amorphous indium gallium oxide with an atomic In:Ga ratio of 2:1, 48 In atoms, defect-free, melt-quenched sample 8
functional: HSE06 on r2SCAN geometries
remark: such values missed their lab check, which had only other elements; a learned potential made the glass
avg. ¹¹⁵In QCC magnitude (C_Q, all sites): 228 MHz
mean absolute ¹¹⁵In quadrupolar coupling constant C_Q over the 14 sites coordinated by 5 O atoms: 232 MHz
mean absolute ¹¹⁵In quadrupolar coupling constant C_Q over the 30 sites coordinated by 6 O atoms: 226 MHz
mean absolute ¹¹⁵In quadrupolar coupling constant C_Q over the 4 sites coordinated by 7 O atoms: 229 MHz

monolayer H-terminated Ge(110) (one H per top Ge atom) after uptake of a further 1.5 H atoms per nm², reaction H(g) → H(surface), 1.36 nm² supercell
functional: RPBE//r2SCAN+rVV10
remark: r2SCAN+rVV10 missed its lab check on metals; a rebuilt layer, which a real surface needn't reach
cumulative average reaction energy up to this coverage, starting from zero: -1.93 eV

Ti3SiC2 (space group P63/mmc), In migration by the vacancy mechanism, on Si's site, paired with a vacancy of Si
functional: optB86b-vdW on r2SCAN geometries
remark: the same calculation in r2SCAN missed its lab check
diffusion activation energy at constant vacancy concentration: 0.93 eV

heterostructure of Al2O3 on 4H-SiC with (0001) substrate orientation, O atom (bonded to 1 C at 1.44 Å and 1 Al at 1.75 Å with an angle of 138°; 2.4 Å from the defect's centre; 0.5 Å into the amorphous Al2O3 from the interface at the C face (000-1) of 4H-SiC) at an O vacancy (charge -1; spin moment 1 μB; 1.8 Å into the amorphous Al2O3 from the interface at the C face (000-1) of 4H-SiC) in a stack
functional: HSE06 ΔSCF
remark: atoms' shifts narrowly missed their lab check; one small model of the interface; the mean of any spin-split line
O 1s binding energy shift relative to the average inside the defect-free amorphous Al2O3: -0.83 eV

C (space group Fd-3m), Co on a lattice site (Co(C)), -1 charge state, spin-1, near-C_3v symmetry
functional: DD-PBE0 on HSE06 geometries
N↑ − N↓ summed over all C atoms: 0.79 electrons
N↑ − N↓ summed over all Co atoms: 1.21 electrons

amorphous In-Ga-Zn oxide (In:Ga:Zn = 2:1:3), O atom (bonded to 1 In and 3 Zn at 1.90 to 2.19 Å), defect-free, quenched sample 7
functional: HSE06 on r2SCAN geometries
remark: such values missed their lab check; a learned potential made the glass
¹⁷O quadrupole coupling constant (C_Q): -2.55 MHz

bare C54-TiSi2(001), N atom (bonded to 2 C and Sn; one of 2 alike) of intact adsorbed Sn(NMe2)4, coverage 0.64 per nm²
functional: RPBE ΔSCF on r2SCAN+rVV10 geometries
remark: not checked against measurements; the thin slab distorts; the surface is metastable, as it has a lower form; partly dissociated, with a bond stretched by over 18%; at best metastable, as a reacted form is lower
work-function-corrected N 1s binding energy shift (adsorbate-free surface Φ added) from N bonded to 2 C and Sn in tetrakis(dimethylamido)tin(IV) vapour: -1.86 eV

the reaction CHCCCHCCO* → CHCCCHC* + CO* on Ir(100)
functional: rev-vdW-DF2
remark: not checked against measurements
ΔE of reaction with adsorbates at infinite separation: -0.36 eV

Cu(100) with one top-layer Cu atom replaced by Zn
functional: BEEF-vdW on rescaled rev-vdW-DF2 geometries
remark: the same calculation in rev-vdW-DF2 missed its lab check on pure metals
E_sub (Zn replacing Cu, solid Zn and Cu as references): -0.44 eV
energy of segregation from the corresponding site 5.4 Å deep to this site (negative if favorable): -0.20 eV

the aqueous cleavage of the W-O bond of WO2(OH)-OWO2OH (a cluster model of WO3) by HF with H3O⁺, 3 further explicit waters, etchant at 1 mol/L, its parts already together, a path on which the metal first binds the new group
functional: LC-ωPBE-D3(BJ)/SMD//B3LYP-D4
remark: this method missed its lab check; includes the metal's uptake of water; the metal may hold too few waters; forms with a further bridge, which can be much lower, were left out
free energy of the pre-reaction complex with respect to the isolated reactants at 25 °C: -26.4 kJ mol⁻¹
G(TS1) − G(separated reactants) for W–F bond formation with H transfer at 25 °C: -7.0 kJ mol⁻¹
intermediate free energy referenced to the free reactants (bond not yet broken, entering group other than water bonded to the metal, 25 °C): -62.0 kJ mol⁻¹
Gibbs free energy change from the separated reactants to the product complex at 25 °C: -41.6 kJ mol⁻¹

GaN, Mn-H pair (Mn(Ga)–H(i)), most favourable atomic arrangement for each defect charge
functional: HSE
remark: not checked against measurements
lowest eigenvalue of the elastic dipole tensor in charge state 0 (positive for lattice expansion): 11.3 eV
middle principal value of the elastic dipole tensor Pij at q = 0 (positive = expands the crystal): 11.3 eV
P1 in the 0 charge state (elastic dipole principal values ordered P1 ≥ P2 ≥ P3, positive for dilatation of the crystal): 11.7 eV

rutile SnO2 (space group P4_2/mnm), Nb-Zn pair (Nb(Sn)–Zn(Sn)), charge +1, spin 1, about C1 symmetry, nucleus: Sn with 6 O at 2.02 to 2.20 Å, 4.93 Å from the atom with the most spin
functional: DD-PBE0 on HSE06 geometries
remark: the isotropic part lacks core polarization
¹¹⁹Sn isotropic hyperfine parameter: 67.8 MHz
axial component b of the tin-119 hyperfine tensor (A∥ = A_iso + 2b): 3.01 MHz